First-principles data

formula & case & functional & remark & initial-state O 1s core-level binding energy shift relative to the O average in the defect-free film [eV] & O 1s binding energy shift in the initial-state approximation, relative to the same atom without the defect [eV] \\
\hline
amorphous In-Ga-O with In:Ga = 1:2 & O atom (bonded to 1 In and 2 Ga; 3.88 Å from the defect) at an O vacancy (charge +2; the missing O was bonded to 1 In and 2 Ga; nearest metals Ga at 1.8 Å, In at 2.1 Å, Ga at 2.6 Å, Ga at 3.2 Å and In at 3.3 Å) & DFT-r2SCAN & not checked against measurements; a learned potential made the glass; includes a lasting rearrangement of the glass; without the cell's charged background, about 0.2 eV higher per unit of positive charge; with the core hole its sign may differ & 0.50 & -0.07 \\
amorphous phase of In-Ga-Zn-O with 2:3:1 cation stoichiometry & O atom (bonded to 3 In; 3.69 Å from the defect) at an O vacancy (charge +2; the missing O was bonded to 2 In and 1 Ga; nearest metals In at 1.7 Å, Ga at 2.1 Å, In at 2.5 Å, Ga at 2.8 Å and Zn at 3.0 Å) & DFT-r2SCAN & not checked against measurements; a learned potential made the glass; includes a lasting rearrangement of the glass; without the cell's charged background, about 0.2 eV higher per unit of positive charge; with the core hole its sign may differ & -0.47 & -0.07 \\
amorphous In-Zn-O with In:Zn = 1:3 & O atom (bonded to 4 Zn; 3.05 Å from the defect) at an O vacancy holding one H (charge +1; as H on metal; the missing O was bonded to 1 In and 3 Zn; nearest metals In at 1.8 Å, Zn at 2.1 Å, Zn at 2.2 Å, Zn at 2.2 Å and In at 3.3 Å) & DFT-r2SCAN & not checked against measurements; a learned potential made the glass; without the cell's charged background, about 0.2 eV higher per unit of positive charge; with the core hole its sign may differ & 0.28 & 0.28 \\
amorphous phase of In-Ga-Zn-O with 2:1:3 cation stoichiometry & O atom (bonded to 1 In, 1 Ga and 1 Zn; to 1 In, 1 Ga and 2 Zn without the defect; 3.71 Å from the defect) at an O vacancy (charge 0; the missing O was bonded to 1 In, 1 Ga and 2 Zn; nearest metals Zn at 1.6 Å, Zn at 1.6 Å, In at 2.0 Å, Ga at 2.3 Å and Zn at 3.3 Å) & DFT-r2SCAN & not checked against measurements; a learned potential made the glass; with the core hole its sign may differ & -0.48 & -0.29 \\
amorphous In-Zn-O with In:Zn = 1:1 & O atom (bonded to 2 In and 2 Zn; 2.41 Å from the defect) at an O vacancy (charge +2; the missing O was bonded to 2 In and 2 Zn; nearest metals Zn at 2.4 Å, In at 2.5 Å, Zn at 2.7 Å, In at 2.8 Å and Zn at 2.9 Å) & DFT-r2SCAN & not checked against measurements; a learned potential made the glass; without the cell's charged background, about 0.2 eV higher per unit of positive charge; with the core hole its sign may differ & 0.63 & 0.31 \\
amorphous In-Ga-O with In:Ga = 3:1 & O atom (bonded to 4 In; 3.89 Å from the defect) at an O vacancy (charge +2; the missing O was bonded to 3 In and 1 Ga; nearest metals In at 2.2 Å, Ga at 2.2 Å, In at 2.3 Å, In at 2.5 Å and In at 3.3 Å) & DFT-r2SCAN & not checked against measurements; a learned potential made the glass; the structure isn't a minimum in HSE06; without the cell's charged background, about 0.2 eV higher per unit of positive charge; with the core hole its sign may differ & 0.21 & 0.30 \\
amorphous In-Ga-Zn oxide (In:Ga:Zn = 1:4:1) & O atom (bonded to 1 In and 2 Ga; 3.85 Å from the defect) at an O vacancy (charge +2; the missing O was bonded to 2 Ga and 1 Zn; nearest metals Zn at 2.0 Å, Ga at 2.3 Å, Ga at 2.6 Å, In at 3.0 Å and Ga at 3.7 Å) & DFT-r2SCAN & not checked against measurements; a learned potential made the glass; includes a lasting rearrangement of the glass; without the cell's charged background, about 0.2 eV higher per unit of positive charge; with the core hole its sign may differ & -0.14 & 0.26 \\
amorphous phase of In-Ga-Zn-O with 4:1:1 cation stoichiometry & O atom (bonded to 4 In; 3.97 Å from the defect) at an O vacancy holding two H (charge 0; as two H on metals; the missing O was bonded to 3 In; nearest metals In at 2.1 Å, In at 2.2 Å, In at 2.2 Å, In at 3.0 Å and In at 3.4 Å) & DFT-r2SCAN & not checked against measurements; a learned potential made the glass; with the core hole its sign may differ & 0.44 & -0.04 \\
amorphous Ga-Zn-O with Ga:Zn = 5:1 & O atom (bonded to 1 Ga and 2 Zn; 3.24 Å from the defect) at interstitial H (charge -1; as a hydroxyl; nearest metals Ga at 2.3 Å, Ga at 2.4 Å, Ga at 2.4 Å, Zn at 2.7 Å and Ga at 3.1 Å) & DFT-r2SCAN & not checked against measurements; a learned potential made the glass; metals trap two of the electrons; includes a lasting rearrangement of the glass; without the cell's charged background, about 0.2 eV higher per unit of positive charge; with the core hole its sign may differ & -0.10 & 0.13 \\
amorphous In-Zn-O with In:Zn = 2:1 & O atom (bonded to 3 In and 1 Zn; 2.84 Å from the defect) at two interstitial H from a split H2 (charge 0; as one H on metal and a hydroxyl; the metals nearest to either H are Zn at 1.6 Å, Zn at 1.7 Å, In at 2.6 Å, Zn at 2.6 Å and In at 2.6 Å) & DFT-r2SCAN & not checked against measurements; a learned potential made the glass; with the core hole its sign may differ & 0.63 & -0.13 \\
amorphous In-Zn-O with In:Zn = 5:1 & O atom (bonded to 3 In and 1 Zn; 2.93 Å from the defect) at an O vacancy (charge 0; the missing O was bonded to 4 In; nearest metals In at 1.9 Å, In at 1.9 Å, In at 2.3 Å, In at 2.4 Å and In at 3.8 Å) & DFT-r2SCAN & not checked against measurements; a learned potential made the glass; it may ionize in a larger cell; with the core hole its sign may differ & 0.27 & 0.01 \\
glassy Ga$_{2}$O$_{3}$ & O atom (bonded to 3 Ga; 2.67 Å from the defect) at an O vacancy holding one H (charge +1; as H on metal; the missing O was bonded to 3 Ga; nearest metals Ga at 1.9 Å, Ga at 2.1 Å, Ga at 2.1 Å, Ga at 3.0 Å and Ga at 3.2 Å) & DFT-r2SCAN & not checked against measurements; a learned potential made the glass; without the cell's charged background, about 0.2 eV higher per unit of positive charge; with the core hole its sign may differ & -0.22 & 0.09 \\